First-principles data

LC-ωPBE-D3(BJ)/SMD//B3LYP-D4 predicts that the aqueous cleavage of the Si-Ge bond of SiH2(OH)-GeH3 (a cluster model of SiGe) by HF2⁻ with NH4⁺ (3 further explicit waters, etchant at 1 mol/L, its parts already together, associative path) (remark: this method missed its lab check) has a Gibbs free energy of the reactant complex relative to the separated reactants at 25 °C of 20.3 kJ mol⁻¹, a G_rel of the 1st TS (Si–F formation with 2-fold H transfer, 25 °C, separated reactants as reference) of 52.6 kJ mol⁻¹, a free-energy difference at 25 °C (first intermediate, an adduct, minus separated reactants) of 40.0 kJ mol⁻¹, a ΔG‡(TS2) with respect to the separated reactants for Si–Ge bond scission at 25 °C of 70.0 kJ mol⁻¹, a Gibbs free energy change at 25 °C from the separated reactants to the second intermediate, with the bond broken and a new group bonded to the central atom of 60.1 kJ mol⁻¹ and a Gibbs energy ΔG of transition state 3 (involving 3 hydrogen transfers) at 25 °C referenced to the reactants at infinite separation of 57.3 kJ mol⁻¹.
transition-state theory on RPBE with r²SCAN+rVV10's prefactor predicts that a single O adatom on bare NiAl(110) (remark: the same calculation in r2SCAN+rVV10 missed its lab check on barriers) has a per-path rate constant for hopping in the lowest-barrier direction at 25 °C of 0.0048 s⁻¹, a per-path rate constant for hopping in the lowest-barrier direction at 100 °C of 5.6 s⁻¹, a per-path rate constant for hopping in the lowest-barrier direction at 250 °C of 17000 s⁻¹ and a per-path rate constant for hopping in the lowest-barrier direction at 400 °C of 1.5e+06 s⁻¹.